Computed values

Within PBEsol, rhombohedral Ca2LaAg2In7 (space group R-3m) is found to have a formation energy of -0.37 eV/atom.
SrTiO3 (space group P4mm) was studied in PBEsol, where its mean electron effective mass equals 0.55 m_e. In experiments on SrTiO3 (phase not stated), the electron mass is 5.1 m_e (7.5e+19 carriers per cm³, 4.2 K, density-of-states, all ellipsoids, n-type hydrogen-reduced, magnetic susceptibility).
Within PET-OMat-S (machine-learned potential), monoclinic Sr2Ca3Pt2 (space group C2/m) is found to have a formation energy of -0.63 eV/atom.
Within revPBE0, rhombohedral ordered PbS0.25Se0.75 (space group R-3m) (same cell size and shape as Ba4SSe3) is found to have a calculated smallest direct gap of 2.025 eV.
tetragonal Zr4Pd5In (space group P4/mmm) (+2% uniaxial deformation along [110]) was studied in r2SCAN+D3(BJ), where its volume equals 18.2 Å³/atom.
rhombohedral Sc4PdNi3 (space group R-3m) (-3% (0001) biaxial strain) was studied in r2SCAN, where its lattice constant a equals 4.377 Å, its lattice constant c equals 22.82 Å, its density equals 6.083 g/cm³, its mean distance to the nearest neighbour equals 2.686 Å, its shortest distance from Ni to its first shell of neighbours equals 2.680 Å and its longest distance from Ni to its first shell of neighbours equals 3.177 Å.
cubic FePd7 (space group Fm-3m) was studied in r2SCAN, where its density of states within about 0.2 eV of the Fermi level equals 1.031 states/eV per atom, its spin polarisation near the Fermi level equals -58.76 %, its shear modulus (Hill average) equals 63.31 GPa, its Young's modulus (Hill average) equals 170.5 GPa, its elastic constant C11 equals 237.7 GPa and its elastic constant C12 equals 158.9 GPa.
Within MACE-MPA-0 (machine-learned potential), monoclinic NbAs2 (space group C2/m) (relaxed from C2) is found to have a formation energy of -0.55 eV/atom.